With r2SCAN meta-GGA, we obtain for Re2Co3Be (P63/mmc) (no spin) a V/N of 10.9 Å^3/atom.